Relaxed structures from a DFT study of Al on Hf's site next to Al on Hf's site in HfO2 (P21/c)

They can include metastable forms and reference structures, such as a clean host or a free molecule. Learned potentials proposed many of the starting structures, and made any amorphous part.

A periodic cell (Al2Hf46O96), relaxed in HSE06:
144
Lattice="-4.2463 10.3485 -5.2284 4.2463 10.3485 5.2284 11.134 -5.1742 -5.2284" pbc="T T T"
Hf 7.77 7.584 -8.968
O 6.232 6.453 -7.997
O 6.668 9.097 -7.733
O 6.557 3.899 -7.633
O 8.552 1.703 -7.078
O 3.419 6.859 -7.061
O 8.538 6.866 -7.081
Hf 5.129 7.948 -6.761
Hf -0.002 7.938 -6.716
Hf 7.397 5.401 -6.396
Hf 7.312 0.345 -6.293
Hf 2.31 5.323 -6.318
Hf 2.233 10.548 -6.322
Hf 7.346 10.549 -6.329
O 4.088 4.219 -6.07
O 8.99 -0.805 -6.019
O 9.041 4.262 -6.004
O -1.209 9.436 -6.003
O 3.934 9.44 -6.02
O 9.051 9.452 -6.031
O 5.786 2.043 -5.646
O 10.898 -3.815 -5.361
O 5.806 6.37 -5.383
O 0.662 11.658 -5.379
O 10.885 1.34 -5.344
O 0.705 6.467 -5.344
O 10.887 6.505 -5.348
O 5.77 11.659 -5.345
O 10.888 11.69 -5.345
O 6.234 8.95 -5.121
O 1.115 8.989 -5.094
O 6.228 3.131 -4.81
O -2.158 11.26 -4.453
O 7.926 0.955 -4.386
O 3.023 5.979 -4.437
O 8.057 5.995 -4.446
O 2.959 11.195 -4.414
O 8.068 11.201 -4.448
Hf 4.702 4.829 -4.163
Hf 9.704 -0.149 -4.138
Hf 9.763 4.91 -4.116
Hf -0.457 10.123 -4.145
Hf 4.68 10.11 -4.141
Hf 9.792 10.136 -4.129
Hf 9.781 15.323 -4.134
Hf 12.028 2.369 -3.707
Hf 1.809 7.504 -3.71
Hf 6.9 7.505 -3.701
Hf 12.008 7.549 -3.699
Hf 1.787 12.707 -3.707
Hf 6.877 12.701 -3.725
Hf 11.98 12.731 -3.672
O 8.583 13.815 -3.477
O 8.594 -1.685 -3.394
Al 7.095 2.319 -3.373
O 8.579 3.441 -3.351
O 3.462 3.471 -3.378
O 3.506 8.61 -3.417
O 8.609 8.626 -3.415
O -1.687 8.694 -3.376
O -1.648 13.831 -3.402
O 3.494 13.817 -3.407
O 5.457 1.275 -2.823
O 5.339 6.405 -2.751
O 10.446 1.268 -2.733
O 0.213 6.432 -2.738
O 10.443 6.427 -2.729
O 0.208 11.604 -2.743
O 5.323 11.602 -2.733
O 10.407 11.61 -2.745
O 5.346 16.774 -2.723
O 5.782 -1.279 -2.459
O 0.667 3.917 -2.49
O 5.853 3.912 -2.483
O 10.937 3.92 -2.495
O 0.684 9.082 -2.502
O 5.817 9.096 -2.499
O 10.921 9.117 -2.477
O 0.68 14.265 -2.498
O 5.814 14.255 -2.494
O 2.567 1.654 -1.851
O 7.681 12.081 -1.876
Al 9.165 13.203 -1.855
O 7.677 1.707 -1.75
O 12.766 1.706 -1.82
O 2.534 6.862 -1.825
O 7.651 6.897 -1.812
O 12.754 6.913 -1.81
O 2.518 12.058 -1.815
O 2.528 17.214 -1.825
Hf 4.28 2.792 -1.555
Hf -0.93 2.844 -1.518
Hf 9.382 2.821 -1.503
Hf -0.878 7.982 -1.536
Hf 4.252 7.973 -1.528
Hf 9.36 8.017 -1.527
Hf -0.877 13.156 -1.529
Hf 4.232 13.153 -1.52
Hf 1.336 0.226 -1.082
Hf 1.339 5.382 -1.08
Hf 6.468 5.386 -1.098
Hf 11.58 5.413 -1.087
Hf 1.331 10.563 -1.082
Hf 6.497 10.613 -1.111
Hf 1.328 15.749 -1.079
O 3.04 4.254 -0.786
O 8.192 4.322 -0.779
O 13.301 4.327 -0.813
O 3.048 9.461 -0.798
O 8.203 9.527 -0.782
O 3.043 14.643 -0.786
O 4.891 6.498 -0.119
O 10.026 6.573 -0.106
O 4.895 11.677 -0.118
O 5.372 3.833 0.117
O 0.174 3.881 0.117
O 10.49 3.864 0.117
O 0.231 9.019 0.119
O 5.373 9.018 0.12
O 0.235 14.199 0.12
O 5.375 14.183 0.117
O 10.454 9.152 0.156
O 0.218 19.387 0.151
O 2.083 6.054 0.787
O 7.209 6.07 0.803
O 12.326 6.082 0.793
O 2.078 11.236 0.799
O 7.219 11.26 0.776
O 2.086 16.443 0.787
Hf 3.798 4.947 1.08
Hf 8.914 4.973 1.101
Hf 3.795 10.134 1.083
Hf 3.787 15.315 1.081
Hf 8.863 10.122 1.169
Hf 6.003 7.54 1.53
Hf 11.131 7.574 1.534
Hf 6.004 12.715 1.537
O 2.608 8.639 1.816
O 2.592 13.835 1.826
O 7.722 8.656 1.853
O 4.446 6.432 2.499
O 4.442 11.615 2.503
O 4.918 9.093 2.744
Hf 3.339 7.99 3.708

A periodic cell (Al2Hf46O96, charge -2), relaxed in HSE06:
144
Lattice="-4.2463 10.3485 -5.2284 4.2463 10.3485 5.2284 11.134 -5.1742 -5.2284" pbc="T T T"
Hf 7.739 7.535 -8.946
O 6.067 6.621 -8.159
O 6.665 9.134 -7.724
O 6.699 4.143 -7.54
O 8.543 1.709 -7.068
O 8.437 6.797 -7.066
O 3.411 6.866 -7.048
Hf 5.166 7.907 -6.77
Hf -0.008 7.981 -6.761
Hf 5.189 2.805 -6.684
Hf 2.262 10.581 -6.366
Hf 7.307 0.268 -6.3
Hf 2.255 5.385 -6.286
Hf 7.33 10.562 -6.325
Al 7.545 5.392 -6.238
O 9.01 -0.873 -5.982
O 3.941 4.252 -5.989
O 9.027 4.302 -6.019
O -1.217 9.438 -6.005
O 9.03 9.442 -6.003
O 3.943 9.454 -6.023
O 5.589 1.091 -5.579
O 5.917 6.327 -5.48
O 10.922 -3.844 -5.403
O 10.9 6.501 -5.358
O 0.668 11.66 -5.388
O 10.902 11.676 -5.376
O 10.89 1.346 -5.343
O 0.657 6.486 -5.342
O 5.782 11.658 -5.349
O 1.119 9.001 -5.114
O 6.235 8.951 -5.116
O 6.193 3.48 -4.898
O 8.119 6.039 -4.504
O 2.978 11.241 -4.453
O -2.144 11.258 -4.468
O 7.971 0.991 -4.42
O 3.016 6.061 -4.445
O 8.096 11.232 -4.438
Hf 4.789 4.868 -4.161
Hf -0.441 10.131 -4.158
Hf 4.678 10.117 -4.154
Hf 9.695 -0.16 -4.126
Hf 9.761 4.919 -4.133
Hf 9.807 10.141 -4.137
Hf 9.808 15.34 -4.074
Hf 6.935 7.486 -3.759
Hf 12.02 2.369 -3.704
Hf 1.793 7.518 -3.709
Hf 12.011 7.545 -3.705
Hf 1.779 12.712 -3.706
Hf 6.939 12.725 -3.676
Hf 12.059 12.74 -3.708
Al 7.036 2.417 -3.539
O 8.547 -1.64 -3.373
O 3.473 3.5 -3.381
O 8.57 3.474 -3.371
O 8.61 8.644 -3.413
O -1.627 8.664 -3.4
O 3.472 8.656 -3.398
O -1.68 13.826 -3.375
O 3.474 13.833 -3.387
O 8.654 13.827 -3.373
O 5.435 1.335 -2.832
O 5.352 6.44 -2.791
O 10.497 11.68 -2.794
O 10.449 1.283 -2.733
O 0.209 6.425 -2.732
O 10.461 6.427 -2.741
O 0.2 11.604 -2.75
O 5.33 11.614 -2.746
O 5.335 16.788 -2.724
O 5.792 -1.236 -2.495
O 0.666 3.913 -2.487
O 10.929 3.911 -2.486
O 0.683 9.093 -2.491
O 5.799 9.093 -2.505
O 10.905 9.12 -2.497
O 0.645 14.242 -2.485
O 5.809 14.271 -2.484
O 5.829 3.941 -2.437
O 2.563 1.669 -1.856
O 7.679 6.825 -1.872
O 7.661 1.729 -1.845
O 12.779 1.688 -1.828
O 2.533 6.859 -1.825
O 12.769 6.884 -1.82
O 2.529 12.036 -1.832
O 7.645 12.058 -1.824
O 2.528 17.208 -1.826
Hf 4.281 2.801 -1.562
Hf -0.912 2.829 -1.511
Hf 9.355 2.807 -1.521
Hf -0.916 8.009 -1.514
Hf 4.244 7.974 -1.541
Hf 9.351 7.978 -1.524
Hf -0.973 13.103 -1.53
Hf 4.241 13.146 -1.527
Hf 1.345 0.231 -1.098
Hf 1.328 5.383 -1.075
Hf 6.474 5.391 -1.093
Hf 11.589 5.387 -1.082
Hf 1.329 10.563 -1.09
Hf 6.477 10.562 -1.099
Hf 1.319 15.725 -1.104
O 3.031 4.254 -0.77
O 8.173 4.281 -0.753
O 13.298 4.29 -0.772
O 3.034 9.45 -0.784
O 8.1 9.372 -0.77
O 3.031 14.621 -0.779
O 4.9 6.494 -0.142
O 10.001 6.482 -0.125
O 4.888 11.67 -0.129
O 5.359 3.834 0.141
O 10.501 3.838 0.135
O 0.188 3.868 0.125
O 0.227 9.022 0.125
O 5.345 9.011 0.124
O 10.484 8.972 0.117
O 0.222 14.191 0.122
O 5.357 14.186 0.127
O 0.227 19.38 0.167
O 2.086 6.064 0.789
O 7.223 6.072 0.793
O 12.313 6.058 0.789
O 2.086 11.247 0.788
O 7.206 11.232 0.782
O 2.085 16.43 0.774
Hf 3.784 4.934 1.092
Hf 8.932 4.96 1.099
Hf 3.793 10.134 1.086
Hf 8.966 10.183 1.068
Hf 3.79 15.308 1.089
Hf 11.143 7.548 1.53
Hf 6.04 7.551 1.527
Hf 6.038 12.716 1.525
O 2.592 8.657 1.835
O 7.724 8.665 1.843
O 2.58 13.845 1.841
O 4.457 6.424 2.479
O 4.458 11.614 2.478
O 4.911 9.089 2.749
Hf 3.341 7.99 3.716

A periodic cell (Al2Hf46O96), relaxed in DD-r2SCAN (22% exact exchange):
144
Lattice="-4.2408 10.328 -5.2028 4.2408 10.328 5.2028 11.0645 -5.164 -5.2028" pbc="T T T"
Hf 7.703 7.572 -8.922
O 6.171 6.436 -7.951
O 6.618 9.08 -7.699
O 6.509 3.887 -7.596
O 8.477 1.715 -7.029
O 3.37 6.863 -7.009
O 8.46 6.868 -7.025
Hf -0.019 7.921 -6.684
Hf 5.086 7.931 -6.726
Hf 7.336 5.384 -6.36
Hf 7.251 0.344 -6.259
Hf 2.282 5.308 -6.286
Hf 2.202 10.526 -6.291
Hf 7.288 10.525 -6.297
O 4.063 4.218 -6.055
O 8.937 -0.787 -6.001
O 8.993 4.271 -5.989
O -1.208 9.436 -5.99
O 3.911 9.443 -6.007
O 9.002 9.453 -6.018
O 5.732 2.033 -5.61
O 5.754 6.366 -5.351
O 10.821 -3.806 -5.328
O 10.81 1.339 -5.312
O 0.681 6.456 -5.313
O 10.809 6.492 -5.314
O 0.637 11.637 -5.347
O 5.719 11.639 -5.313
O 10.812 11.668 -5.311
O 6.196 8.933 -5.1
O 1.103 8.97 -5.075
O 6.192 3.131 -4.793
O 2.987 5.952 -4.402
O 7.984 5.958 -4.403
O -2.174 11.22 -4.413
O 2.918 11.155 -4.375
O 8 11.158 -4.409
O 7.861 0.946 -4.348
Hf 9.642 -0.144 -4.117
Hf 4.673 4.821 -4.144
Hf 9.706 4.904 -4.095
Hf -0.464 10.106 -4.125
Hf 4.647 10.095 -4.119
Hf 9.732 10.12 -4.108
Hf 9.722 15.295 -4.112
Hf 11.957 2.368 -3.688
Hf 1.79 7.492 -3.692
Hf 6.853 7.495 -3.682
Hf 11.936 7.539 -3.68
Hf 1.765 12.686 -3.689
Hf 6.831 12.679 -3.706
Hf 11.908 12.709 -3.652
O 8.547 13.767 -3.476
O 8.554 -1.699 -3.394
Al 7.046 2.327 -3.35
O 3.448 3.449 -3.374
O 3.494 8.574 -3.417
O 8.572 8.586 -3.417
O -1.677 8.659 -3.375
O -1.638 13.785 -3.4
O 3.481 13.771 -3.408
O 8.539 3.42 -3.346
O 5.415 1.278 -2.807
O 10.381 1.264 -2.713
O 0.198 6.417 -2.719
O 5.298 6.388 -2.731
O 10.376 6.413 -2.709
O 0.192 11.579 -2.723
O 5.282 11.578 -2.713
O 10.333 11.591 -2.723
O 5.306 16.74 -2.704
O 5.753 -1.271 -2.452
O 0.662 3.911 -2.481
O 5.832 3.902 -2.478
O 10.883 3.915 -2.488
O 0.681 9.064 -2.495
O 5.789 9.079 -2.491
O 10.866 9.105 -2.47
O 0.676 14.238 -2.49
O 5.784 14.229 -2.487
O 7.626 12.073 -1.854
O 2.536 1.669 -1.825
O 12.684 1.722 -1.792
O 2.505 6.866 -1.8
O 7.592 6.907 -1.784
O 12.671 6.919 -1.784
O 2.487 12.053 -1.789
Al 9.119 13.166 -1.85
O 2.498 17.2 -1.801
O 7.618 1.725 -1.724
Hf -0.93 2.836 -1.508
Hf 4.257 2.783 -1.548
Hf 9.333 2.813 -1.494
Hf -0.877 7.962 -1.529
Hf 4.228 7.954 -1.52
Hf 9.312 7.997 -1.518
Hf -0.878 13.126 -1.52
Hf 4.208 13.125 -1.513
Hf 1.324 0.223 -1.076
Hf 1.327 5.368 -1.073
Hf 6.433 5.373 -1.092
Hf 11.518 5.398 -1.081
Hf 1.319 10.538 -1.077
Hf 6.459 10.589 -1.105
Hf 1.316 15.716 -1.074
O 3.036 4.263 -0.795
O 8.165 4.335 -0.792
O 13.247 4.338 -0.825
O 3.043 9.46 -0.809
O 8.18 9.534 -0.797
O 3.038 14.632 -0.799
O 4.861 6.488 -0.112
O 9.969 6.559 -0.1
O 4.863 11.657 -0.111
O 5.353 3.825 0.111
O 0.178 3.872 0.113
O 10.446 3.854 0.113
O 0.238 8.999 0.114
O 5.356 9.001 0.114
O 0.239 14.168 0.115
O 5.355 14.154 0.112
O 0.223 19.347 0.147
O 10.411 9.127 0.151
O 2.062 6.024 0.802
O 7.163 6.039 0.817
O 12.254 6.05 0.807
O 2.057 11.197 0.812
O 7.172 11.222 0.788
O 2.065 16.394 0.798
Hf 3.784 4.941 1.076
Hf 8.876 4.968 1.097
Hf 3.781 10.119 1.079
Hf 3.773 15.288 1.076
Hf 8.828 10.109 1.16
Hf 5.978 7.531 1.523
Hf 11.079 7.562 1.526
Hf 5.977 12.695 1.531
O 2.614 8.603 1.792
O 7.705 8.624 1.824
O 2.596 13.791 1.802
O 4.425 6.419 2.493
O 4.42 11.592 2.497
O 4.908 9.078 2.726
Hf 3.335 7.971 3.691

A periodic cell (Al2Hf46O96, charge -2), relaxed in DD-r2SCAN (22% exact exchange):
144
Lattice="-4.2408 10.328 -5.2028 4.2408 10.328 5.2028 11.0645 -5.164 -5.2028" pbc="T T T"
Hf 7.675 7.525 -8.901
O 6.01 6.606 -8.114
O 6.618 9.119 -7.693
O 6.658 4.133 -7.518
O 8.472 1.723 -7.022
O 8.367 6.794 -7.017
O 3.363 6.874 -7
Hf 5.148 2.798 -6.655
Hf 5.122 7.894 -6.736
Hf -0.024 7.965 -6.728
Hf 7.253 0.27 -6.268
Hf 2.226 5.375 -6.257
Hf 7.276 10.539 -6.295
Hf 2.232 10.56 -6.337
Al 7.492 5.375 -6.204
O 8.961 -0.851 -5.967
O 3.917 4.262 -5.979
O 8.978 4.307 -6.002
O -1.214 9.439 -5.992
O 8.982 9.441 -5.991
O 3.92 9.457 -6.009
O 5.542 1.098 -5.545
O 5.868 6.321 -5.451
O 10.848 -3.833 -5.372
O 0.645 11.642 -5.357
O 10.817 1.347 -5.312
O 0.634 6.479 -5.312
O 10.826 6.491 -5.327
O 5.735 11.641 -5.317
O 10.828 11.658 -5.344
O 6.198 8.937 -5.097
O 1.109 8.987 -5.096
O 6.164 3.484 -4.891
O 8.054 6.01 -4.469
O 7.911 0.987 -4.384
O 2.982 6.037 -4.412
O -2.155 11.224 -4.434
O 2.94 11.205 -4.416
O 8.033 11.194 -4.402
Hf 9.637 -0.15 -4.106
Hf 4.76 4.867 -4.148
Hf 9.707 4.915 -4.113
Hf -0.447 10.118 -4.139
Hf 4.648 10.104 -4.133
Hf 9.751 10.127 -4.118
Hf 9.753 15.316 -4.058
Hf 11.952 2.37 -3.687
Hf 1.774 7.51 -3.692
Hf 6.891 7.477 -3.742
Hf 11.941 7.537 -3.687
Hf 1.76 12.693 -3.689
Hf 6.896 12.706 -3.66
Hf 11.986 12.726 -3.687
Al 6.99 2.43 -3.516
O 8.506 -1.646 -3.371
O 3.461 3.483 -3.381
O 8.531 3.458 -3.365
O -1.614 8.635 -3.399
O 3.461 8.625 -3.398
O 8.574 8.61 -3.414
O -1.669 13.785 -3.372
O 3.461 13.791 -3.387
O 8.618 13.786 -3.376
O 5.395 1.335 -2.815
O 5.313 6.424 -2.772
O 10.434 11.656 -2.775
O 10.387 1.281 -2.715
O 0.195 6.414 -2.714
O 10.398 6.414 -2.724
O 0.187 11.583 -2.732
O 5.292 11.59 -2.727
O 5.297 16.755 -2.707
O 5.764 -1.229 -2.489
O 0.663 3.91 -2.48
O 10.878 3.907 -2.48
O 0.682 9.08 -2.486
O 5.775 9.076 -2.5
O 10.853 9.107 -2.49
O 0.644 14.219 -2.48
O 5.781 14.246 -2.477
O 5.815 3.929 -2.44
O 7.626 6.829 -1.851
O 2.537 1.686 -1.835
O 7.607 1.747 -1.82
O 12.702 1.704 -1.804
O 2.506 6.864 -1.803
O 12.69 6.891 -1.797
O 2.501 12.032 -1.808
O 7.594 12.052 -1.802
O 2.5 17.194 -1.803
Hf 4.262 2.794 -1.559
Hf -0.909 2.823 -1.504
Hf 9.309 2.801 -1.513
Hf -0.91 7.991 -1.508
Hf 4.223 7.957 -1.535
Hf 9.305 7.961 -1.517
Hf -0.971 13.075 -1.523
Hf 4.219 13.121 -1.52
Hf 1.335 0.231 -1.094
Hf 1.319 5.371 -1.071
Hf 6.44 5.377 -1.09
Hf 11.53 5.376 -1.078
Hf 1.32 10.542 -1.086
Hf 6.443 10.541 -1.095
Hf 1.309 15.695 -1.099
O 3.028 4.263 -0.782
O 8.146 4.293 -0.764
O 13.245 4.301 -0.787
O 8.07 9.37 -0.781
O 3.032 9.451 -0.797
O 3.027 14.612 -0.791
O 4.871 6.484 -0.137
O 9.949 6.475 -0.12
O 4.86 11.653 -0.124
O 5.343 3.828 0.13
O 10.459 3.833 0.129
O 0.195 3.86 0.12
O 0.237 9.005 0.118
O 5.327 8.995 0.116
O 10.441 8.959 0.11
O 0.229 14.164 0.114
O 5.338 14.161 0.12
O 0.236 19.344 0.155
O 2.069 6.038 0.799
O 7.18 6.046 0.802
O 12.246 6.033 0.799
O 2.068 11.211 0.799
O 7.162 11.197 0.791
O 2.066 16.388 0.784
Hf 3.773 4.929 1.086
Hf 8.895 4.956 1.094
Hf 3.781 10.12 1.08
Hf 8.926 10.168 1.065
Hf 3.776 15.286 1.083
Hf 6.014 7.542 1.517
Hf 11.093 7.54 1.521
Hf 6.013 12.699 1.517
O 2.599 8.625 1.809
O 7.705 8.633 1.818
O 2.585 13.805 1.817
O 4.437 6.413 2.471
O 4.438 11.594 2.47
O 4.904 9.076 2.727
Hf 3.341 7.974 3.696
